Simulation summary

At the PET-OMat-S (machine-learned potential) level, Pt4Mo in I4/m shows a minimum optical phonon frequency ω_min at the Γ point (imaginary modes negative) of 107.4 1/cm. According to PBEsol, BaIrNiSi2 in I-4m2 has a minimum optical phonon frequency ω_min at the Γ point (imaginary modes negative) of 98.26 1/cm. At the SevenNet-0 (machine-learned potential) level, HfTi2SiO8 in Imm2 shows a minimum optical phonon frequency ω_min at the Γ point (imaginary modes negative) of -111.8 1/cm. According to rVV10, Hf3TiS4Se4 in Cm has a minimum optical phonon frequency ω_min at the Γ point (imaginary modes negative) of -89.09 1/cm. According to PBEsol, BaOsF6 in R-3m has a minimum optical phonon frequency ω_min at the Γ point (imaginary modes negative) of -28.70 1/cm. At the PET-OMat-S (machine-learned potential) level, AgMg2Ca3 in P4/mmm shows a minimum optical phonon frequency ω_min at the Γ point (imaginary modes negative) of 61.68 1/cm. At the PBEsol level, Co6Nb5Ta2 in R-3m shows a minimum optical phonon frequency ω_min at the Γ point (imaginary modes negative) of 83.15 1/cm. At the PBEsol level, ZnNiIrBa in R3m shows a minimum optical phonon frequency ω_min at the Γ point (imaginary modes negative) of 51.07 1/cm.